DFT results

PBEsol on r2SCAN+rVV10 geometries gives a freestanding (110)-oriented tetragonal HfO2 (P42/nmc) thin film with a thickness of 7 cation layers (Miller indices referred to a 3.6 × 3.6 × 5.2 Å cell, clean surface, symmetry-constrained) (remark: not checked against measurements; keeps its phase only while its symmetry is held) a specific surface energy (mean of both faces) of 1.9 J/m2, an E − E(bulk monoclinic P21/c) of 566.8 meV per cation and a magnitude of the vacuum-level step across the film of 0.00 eV.